First-principles data

The reaction O-H* + SiMe2(NMe2)2 → O-SiMe2(NMe2)* + HNMe2 (SiMe2(NMe2)2 = bis(dimethylamino)dimethylsilane) on amorphous Al2O3 with 7.2 OH per nm² (1.11 nm² cell, gas at 10 Pa) was studied in transition-state theory on optB88-vdW//r2SCAN+rVV10 (remark: r2SCAN+rVV10 missed its lab check on sticking probabilities; a higher saddle may lie on the way; one patch of a glass that a learned potential made; the slab has a lower form), where its lg(r_net / s⁻¹) per site, competing pathways excluded, T = 150 °C equals 2.1, its lg(r_net / s⁻¹) per site, competing pathways excluded, T = 250 °C equals 1.0, its lg(r_net / s⁻¹) per site, competing pathways excluded, T = 350 °C equals 0.0 and its lg(r_net / s⁻¹) per site, competing pathways excluded, T = 450 °C equals -0.7.
Within PBEsol ΔSCF on r2SCAN+rVV10 geometries, an O atom (bonded to C, and to Hf of the surface) of intact adsorbed acetic acid on amorphous HfO2 with 6.7 OH per nm² (coverage 0.84 per nm²) (remark: not checked against measurements; one small patch, and a learned potential made the glass) is found to have a chemical shift ΔEb of the oxygen 1s binding energy relative to oxygen bonded to carbon in AcOH vapour of -0.97 eV.
Within LDA on r2SCAN+rVV10 geometries, a cubic MgO (210) slab model (rock salt, Fm-3m, 16 cation layers, no substrate) (2×1 cell, with 2 HF taken up on each face per 39 Å² cell) (remark: not checked against measurements) is found to have a surface energy γ (mean of both faces, relative to the crystal and free HF at 0 K) of -0.38 J/m2, an energy relative to the bulk rock salt (Fm-3m) phase and free HF at 0 K of -58.0 meV per cation and a binding energy per adsorbed HF relative to the pristine film (negative for favorable binding) of -2.836 eV.
Within rev-vdW-DF2 on r2SCAN+rVV10 geometries, Cu adatom on a free-standing 1H-MoS2 monolayer with a V_S2 column vacancy (top and bottom S of the same column missing) (remark: not checked against measurements) is found to have an activation energy for penetration of the sheet from the site where it lands of 3.05 eV.
gaseous AgCl(py) (py: pyridine) was studied in PBE0-D3(BJ), where its molecular dipole equals 11.28 D, its ε_HOMO equals -6.67 eV, its computed HOMO-LUMO separation equals 4.39 eV, its zero-point vibrational energy (ZPVE) equals 241.6 kJ mol⁻¹, its standard absolute molar entropy, 298 K equals 380 J/(mol K) and its harmonic ν̃ of the most intense IR band equals 718 1/cm.
Within LC-ωPBE-D3(BJ)/SMD//B3LYP-D4, Si nitride Si-N bond cleavage by HF2⁻ (Si(OH)3-NH2 cluster, aqueous phase) (3 further explicit waters, etchant at 1 mol/L, associative path) (remark: this method missed its lab check; ωB97M-V's Si-N barriers are far below those from measured etch rates) is found to have an overall free-energy barrier ΔG‡ (25 °C, largest climb from the reactants or any earlier minimum) of 34.8 kJ mol⁻¹ and a lg(k/s⁻¹) per bond from Eyring theory at 25 °C and c(etchant) = 1 mol/L of 6.7.
Within PBEsol on r2SCAN+rVV10 geometries, a free-standing (011) film of 8 cation layers cut from monoclinic (P21/c) Hf0.5Zr0.5O2 (Hf and Zr in alternate planes, with 3 H2O taken up on each face per 38 Å² cell) (remark: the same calculation in r2SCAN+rVV10 missed its lab check) is found to have a surface energy γ (mean of both faces, relative to the crystal and free H2O at 0 K) of -0.26 J/m2 and a binding energy per adsorbed H2O relative to the pristine film (negative for favorable binding) of -1.422 eV.
Within r2SCAN+rVV10, a short-circuited metal-ferroelectric-metal capacitor of P4mm BaTiO3(001) with RuO2-terminated SrRuO3(001) as the metal (17 cation planes thick, ending in BaO, cubic perovskite SrRuO3 strained to fit the film, abrupt single-domain model, with Sr in place of all the outermost cations at its top interface, polarized away from the top interface, planes counted from the interface that the polarization points away from) (remark: not checked against measurements) is found to have a polar cation–anion off-centring along the film normal in cation layer 7 of 0.06 Å, a polar cation–anion off-centring along the film normal in cation layer 8 of 0.08 Å, a polar cation–anion off-centring along the film normal in cation layer 9 of 0.06 Å, a polar cation–anion off-centring along the film normal in cation layer 10 of 0.08 Å, a polar cation–anion off-centring along the film normal in cation layer 11 of 0.06 Å and a polar cation–anion off-centring along the film normal in cation layer 12 of 0.08 Å.